First-principles data

crystal, system, functional, remark, result
"C-substituted HfO2 (monoclinic, P21/c) with a C cation fraction of 3.12%", "zero pressure, one Hf31CO64 SQS", r²SCAN, not checked against measurements, direction-averaged optical permittivity 4.47
amorphous HfO2 MIM capacitor with W(110) electrodes, mean line of the regular O atoms 3 to 5.5 Å from the metal in the amorphous HfO2 in a stack, r2SCAN ΔSCF, "one small model of the interface; the stack has a lower, rebuilt form; the oxide's binding energies are probably too high", "O 1s core-electron binding energy (CEBE) from the Fermi level, with one-line calibration to experiment 530.76 eV"